DFT results

Calculations on Ca<sub>6</sub>CoVN<sub>6</sub> in R3, No. 146 with r²SCAN yield a D<sub>calc</sub> of 3.32 g/cm^3, a formation energy ΔE<sub>cp</sub> relative to the most competing phases of 96 meV/atom and a cohesive energy of 4.68 eV/atom.